We ran r2SCAN meta-GGA on orthorhombic TaW3Mo4 (#71) and found that its cell length a is 3.176 Å, its b lattice parameter is 4.498 Å, its cell length c is 17.93 Å, its ρ_calc is 14.48 g/cm3, its mean nearest-neighbor separation is 2.728 Å and its shortest nearest-neighbor distance is 2.706 Å.
We ran DFT (PBEsol) on Al substituting for Ga in MnCoGa2 (I4/mmm) (1 in 16) and found that its cell length a is 3.858 Å, its cell length c is 6.563 Å, its mean dopant–neighbour distance over the 12 closest atoms is 2.597 Å and its relative change in volume per atom is -0.121 %.
We ran r2SCAN meta-GGA on hexagonal RhNiP (#189) and found that its cell length a is 5.922 Å, its cell length c is 3.506 Å, its ρ_calc is 9.010 g/cm3, its mean nearest-neighbor separation is 2.264 Å and its shortest nearest-neighbor distance is 2.228 Å.
When D024 TiPt3 is calculated with r2SCAN meta-GGA, the cell length a is 5.550 Å and the cell length c is 9.040 Å. In experiments on it, a = 5.52, c = 9.029 Å (D0_24, Ni3Ti type).
We ran r2SCAN meta-GGA on Zr4AlAs (P4/mcc) and found that its cell length a is 6.659 Å, its cell length c is 5.499 Å, its ρ_calc is 6.357 g/cm3, its mean nearest-neighbor separation is 2.811 Å and its shortest nearest-neighbor distance is 2.749 Å.
When Pt-site Ga (next to 3 Pt and 3 Te) in mitrofanovite Pt3Te4 (#166) (1 in 12) is calculated with r2SCAN meta-GGA, the cell length a is 4.020 Å, the cell length c is 36.98 Å, the mean dopant–neighbour distance over the 6 closest atoms is 2.709 Å and the relative change in volume per atom is 0.666 %.
We ran r2SCAN meta-GGA on P-site As (next to 3 Ir and 6 Mg) in hexagonal MgIrP (#189) (16.7% As) and found that its cell length a is 6.406 Å, its cell length c is 3.749 Å, its mean dopant–neighbour distance over the 9 closest atoms is 2.657 Å and its relative change in volume per atom is 1.580 %.
We ran r2SCAN meta-GGA on orthorhombic ordered Ge0.25Si0.75 (#67) and found that its cell length a is 3.878 Å, its b lattice parameter is 9.452 Å, its cell length c is 9.556 Å, its ρ_calc is 2.975 g/cm3, its mean nearest-neighbor separation is 2.366 Å and its mean separation ⟨d⟩ between germanium and its 4 closest neighbors is 2.422 Å.
When tetragonal CoNi6Cu (#123) is calculated with r2SCAN meta-GGA, the cell length a is 3.492 Å and the cell length c is 6.976 Å.
We ran r2SCAN meta-GGA on Na-site Li (next to 4 As, 5 Na and 3 Tl) in monoclinic Na2TlAs (#11) (1 in 24) and found that its cell length a is 6.362 Å, its b lattice parameter is 4.488 Å, its cell length c is 7.865 Å, its mean dopant–neighbour distance over the 12 closest atoms is 3.254 Å and its relative change in volume per atom is -0.788 %.
We ran r2SCAN meta-GGA on Ge substituting for Al (next to 4 P) in Al4P3As (Pmm2) (1 in 16) and found that its cell length a is 3.919 Å, its b lattice parameter is 7.821 Å, its cell length c is 5.526 Å, its mean dopant–neighbour distance over the 4 closest atoms is 2.430 Å and its relative change in volume per atom is 0.309 %.
We ran HSE06 hybrid DFT on Rh substituting for Ge (site 1 of 3) in CaGe2O5 (P-1) (1 in 8) and found that its cell length a is 5.481 Å, its b lattice parameter is 5.537 Å, its cell length c is 6.959 Å, its mean dopant–neighbour distance over the 6 closest atoms is 1.978 Å and its relative change in volume per atom is 1.332 %.
We ran r2SCAN meta-GGA on Sc-site Nb in tetragonal Sc4RuIr3 (#139) (1 in 16) and found that its cell length a is 4.526 Å, its cell length c is 12.85 Å, its mean dopant–neighbour distance over the 8 closest atoms is 2.723 Å and its relative change in volume per atom is 0.064 %.
We ran r2SCAN+rVV10 on Cr-site Pt in rhombohedral CrCl3 (1 in 8) and found that its cell length a is 5.966 Å, its cell length c is 17.13 Å, its mean dopant–neighbour distance over the 6 closest atoms is 2.414 Å and its relative change in volume per atom is 0.440 %.
We ran r2SCAN meta-GGA on trigonal Cd2ZnS2Te (#156) and found that its cell length a is 4.220 Å and its cell length c is 20.56 Å.
When Zn-site Ag in zinc-blende ZnO (1 in 16) is calculated with r2SCAN meta-GGA, the cell length a is 4.579 Å, the mean dopant–neighbour distance over the 4 closest atoms is 2.217 Å and the relative change in volume per atom is 1.738 %.
When rhombohedral Zn13Al2 (#166) is calculated with r2SCAN meta-GGA, the cell length a is 7.083 Å and the cell length c is 17.21 Å.
When triclinic KBr3 (#2) is calculated with DFT (PBEsol), the cell length a is 6.513 Å, the b lattice parameter is 6.705 Å, the cell length c is 8.148 Å, the ρ_calc is 3.083 g/cm3, the mean nearest-neighbor separation is 2.739 Å and the shortest nearest-neighbor distance is 2.559 Å.
We ran r2SCAN meta-GGA on monoclinic ordered Cd0.25Zn0.75S0.75Te0.25 (#8) and found that its cell length a is 14.99 Å, its b lattice parameter is 3.987 Å and its cell length c is 6.951 Å.
We ran r2SCAN meta-GGA on Hg substituting for Al (11-fold site) in Cu2Al3 (P-3m1) (1 in 18) and found that its cell length a is 4.123 Å, its cell length c is 5.001 Å, its mean dopant–neighbour distance over the 11 closest atoms is 2.789 Å and its relative change in volume per atom is 1.364 %.
When Se-site As (site 3 of 3) in trigonal Hf3Sn2S7Se3 (#156) (1 in 9) is calculated with r2SCAN+D3(BJ), the cell length a is 3.679 Å, the cell length c is 30.22 Å, the mean dopant–neighbour distance over the 3 closest atoms is 2.691 Å and the relative change in volume per atom is -0.100 %.
We ran r2SCAN meta-GGA on Si substituting for Al (site 1 of 4) in Al7P6As (Imm2) (1 in 14) and found that its cell length a is 3.907 Å, its b lattice parameter is 27.09 Å, its cell length c is 5.469 Å, its mean dopant–neighbour distance over the 4 closest atoms is 2.319 Å and its relative change in volume per atom is -0.924 %.
We ran r2SCAN meta-GGA on As substituting for Te (site 3 of 3) in a sheet of HfZr2Se3Te3 (1 in 9) and found that its cell length a is 3.849 Å, its b lattice parameter is 20.26 Å, its height difference Δz between the highest and lowest atoms is 3.729 Å, its mean dopant–neighbour distance over the 3 closest atoms is 2.625 Å and its per-atom area change ΔA/A_0 is -1.314 %.
We ran r2SCAN meta-GGA on orthorhombic Au7AgIn6Sn2 (#25) and found that its cell length a is 3.756 Å, its b lattice parameter is 8.563 Å and its cell length c is 10.60 Å.
We ran r2SCAN meta-GGA on Ti-site Sn in GdFeO3-type LaTiO3 (1 in 8) and found that its cell length a is 5.651 Å, its b lattice parameter is 7.922 Å, its cell length c is 5.587 Å, its mean dopant–neighbour distance over the 6 closest atoms is 2.043 Å and its relative change in volume per atom is 1.824 %.
When monoclinic KLiCd3O4 (#8) is calculated with HSE06 hybrid DFT, the cell length a is 11.85 Å, the b lattice parameter is 3.615 Å and the cell length c is 8.636 Å.
When N-site O (site 2 of 4) in monoclinic MgAl6HfN8 (#12) (1 in 16) is calculated with r2SCAN meta-GGA, the cell length a is 19.33 Å, the b lattice parameter is 2.916 Å, the cell length c is 5.071 Å, the mean dopant–neighbour distance over the 6 closest atoms is 2.122 Å and the relative change in volume per atom is -0.066 %.
We ran r2SCAN meta-GGA on Pb substituting for Bi in MgBi2O6 (P42/mnm) (25% Pb) and found that its cell length a is 4.864 Å, its cell length c is 9.802 Å, its mean dopant–neighbour distance over the 6 closest atoms is 2.165 Å and its relative change in volume per atom is 1.324 %.
We ran r2SCAN meta-GGA on tetragonal Au3Ag (#139) and found that its cell length a is 4.108 Å and its cell length c is 8.283 Å.
When Mn substituting for W (site 1 of 3) in W2N3 (Cm) (1 in 12) is calculated with r2SCAN meta-GGA, the cell length a is 4.959 Å, the b lattice parameter is 8.555 Å, the cell length c is 5.316 Å, the mean dopant–neighbour distance over the 6 closest atoms is 2.008 Å and the relative change in volume per atom is -1.471 %.
When rhombohedral Ta5W2 (#166) is calculated with r2SCAN meta-GGA, the cell length a is 4.631 Å and the cell length c is 19.60 Å.
When Zr-site Rh in rock-salt ZrN (1 in 16) is calculated with r2SCAN meta-GGA, the cell length a is 4.598 Å, the mean dopant–neighbour distance over the 6 closest atoms is 2.432 Å and the relative change in volume per atom is 0.768 %.